Simulation summary

Compound	Space group	Case	Theory	Remark	Result	measured
BiTaTe<sub>4</sub>	P-6m2	uniaxial strain ε = -1.5% along [11-20]	rev-vdW-DF2	-	electronic density of states near the Fermi level (within about 0.2 eV) 0.884 states/eV per atom; E(ε) − E(0) 0.951 meV per atom; σ (uniaxial, tension positive) -0.385 GPa	-
SnIn2GeO6	P-6m2	at 16 GPa	PBE	-	electronic density of states near the Fermi level (within about 0.2 eV) 0.177 states/eV per atom	-
CdFeO<sub>4</sub>Sr<sub>2</sub>	I4/mmm	-0.8% isotropic strain within the (100) plane	PBEsol	-	electronic density of states near the Fermi level (within about 0.2 eV) 0.476 states/eV per atom; spin polarization near E<sub>F</sub> -62.50 %; maximum local spin moment 2.534 μB; E(ε) − E(0) 1.364 meV per atom; average in-plane stress (tensile positive) -1.619 GPa	-
Ge<sub>3</sub>Ni<sub>2</sub>Pt<sub>2</sub>Si	Pm	-3% isotropic strain within the (001) plane	PBE	-	electronic density of states near the Fermi level (within about 0.2 eV) 0.390 states/eV per atom; E(ε) − E(0) 19.22 meV per atom; average in-plane stress (tensile positive) -6.894 GPa	-
AlCoN<sub>2</sub>Ti<sub>4</sub>	P-6m2	uniaxially strained by +3% along [0001], zero transverse strain	PBEsol	-	electronic density of states near the Fermi level (within about 0.2 eV) 0.765 states/eV per atom; E(ε) − E(0) 10.65 meV per atom; σ (uniaxial, tension positive) 9.245 GPa	-
Al<sub>8</sub>RbY	C2/m	+1% isotropic strain within the (010) plane	optB88-vdW	doubtful	electronic density of states near the Fermi level (within about 0.2 eV) 0.266 states/eV per atom	-
Ge<sub>3</sub>Pb<sub>2</sub>Si	Cm	-	RPBE	-	electronic density of states near the Fermi level (within about 0.2 eV) 0.096 states/eV per atom	-
Li2Pt	P6/mmm	on the lattice of Li2Zn	WC	-	electronic density of states near the Fermi level (within about 0.2 eV) 0.335 states/eV per atom; average v<sub>F</sub> 6.363 10⁵ m/s; elastic constant C<sub>12</sub> 24.15 GPa	-
Mo<sub>3</sub>NbTa	Cm	uniaxial strain ε = +1% along [010]	PBEsol	-	electronic density of states near the Fermi level (within about 0.2 eV) 0.540 states/eV per atom; E(ε) − E(0) 1.552 meV per atom; σ (uniaxial, tension positive) 3.325 GPa	-
AlW	Cmmm	constrained to the TiW lattice	LDA	-	electronic density of states near the Fermi level (within about 0.2 eV) 0.499 states/eV per atom; average v<sub>F</sub> 6.503 10⁵ m/s	-
B2 MgSc	-	-	WC	-	electronic density of states near the Fermi level (within about 0.2 eV) 1.226 states/eV per atom; average v<sub>F</sub> 3.047 10⁵ m/s	-
Fe4N	Pm-3m	-	LDA	-	electronic density of states near the Fermi level (within about 0.2 eV) 1.115 states/eV per atom; spin polarization near E<sub>F</sub> 11.17 %; maximum local spin moment 2.888 μB	ordered moment 2 μB (perovskite type, for Fe, Fe(f) site)
rock-salt CrN	Fm-3m	-2% uniaxial strain along [111]	PBE	not the ground state; doubtful: the average over energy may be far from the value at the Fermi level itself, and can even change the other way	electronic density of states near the Fermi level (within about 0.2 eV) 1.146 states/eV per atom	-
HgLi<sub>3</sub>	Fm-3m	-	PBEsol	-	electronic density of states near the Fermi level (within about 0.2 eV) 0.407 states/eV per atom; average v<sub>F</sub> 8.018 10⁵ m/s; G<sub>Hill</sub> 10.50 GPa; E<sub>VRH</sub> 28.03 GPa; elastic constant C<sub>11</sub> 31.73 GPa; elastic constant C<sub>12</sub> 26.66 GPa	-
PtPd2NiGe4	Pm	-2.25% biaxial strain in the (001) plane, other dimensions held	PBE	-	electronic density of states near the Fermi level (within about 0.2 eV) 0.331 states/eV per atom; E(ε) − E(0) 16.08 meV per atom; average in-plane stress (tensile positive) -7.411 GPa	-
MnNi	R-3m	constrained to the RuNi lattice	PBE	-	electronic density of states near the Fermi level (within about 0.2 eV) 1.636 states/eV per atom; average v<sub>F</sub> 2.345 10⁵ m/s; spin polarization near E<sub>F</sub> -13.98 %; maximum local spin moment 2.739 μB	-